B3LYP-D4/C-PCM gives the third TS of HF2⁻-induced Si–N bond scission in aqueous Si(NH2)(OH)2-NHSiH3 (a molecular model of silicon nitride) (3 further explicit waters, etchant at 1 mol/L, associative path; at this point: H transfer) a Si-N bond distance (bond to the leaving group) of 1.999 angstrom and an unsigned wavenumber of the imaginary mode of 574 1/cm.
transition-state theory on HSE06-D3(BJ)//r2SCAN+rVV10 gives the reaction C4H12NSi* + H2 → C4H13NSi + H* at a full inhibitor layer of bis(dimethylamino)dimethylsilane (bound by SiMe2(NMe2)2 + H* → SiC4H12N* + C2H7N; 1.7 per nm²) on amorphous HfO2 with 6.7 OH/nm² (in-plane cell area 1.19 nm², pressure of the gas 10 Pa) (remark: r2SCAN+rVV10 missed its lab check on layers' densities and losses; from a constrained structure, not a true saddle; one patch of a glass that a learned potential made; with estimated vibrations) a common logarithm of the net per-site reaction rate in s⁻¹ at 150 °C, competition from other reactions ignored of -30.1, a common logarithm of the net per-site reaction rate in s⁻¹ at 250 °C, competition from other reactions ignored of -24.0, a common logarithm of the net per-site reaction rate in s⁻¹ at 350 °C, competition from other reactions ignored of -19.8 and a common logarithm of the net per-site reaction rate in s⁻¹ at 450 °C, competition from other reactions ignored of -16.8.
PBEsol ΔSCF on r2SCAN+rVV10 geometries gives an O atom (bonded to C, and to Ti of the surface; O-C 1.23 Å, O-surface Ti 2.13 Å) of intact adsorbed tricarbonyl(1,3-cyclohexadiene)ruthenium on pristine TiN(100) (at a coverage of 0.86/nm²) (remark: not checked against measurements) a core-level O 1s binding-energy shift (relative to O bonded to C in gaseous Ru(chd)(CO)3, after adding the adsorbate-free surface's work function) of -4.31 eV.
PBE0-D3(BJ)//ωB97X-D3(BJ) gives the electron-induced heterolytic cleavage OsS3 → OsS2⁺ + S⁻ in the gas phase (remark: not checked against measurements) a 0 K thermochemical limit for the reaction of 11.45 eV.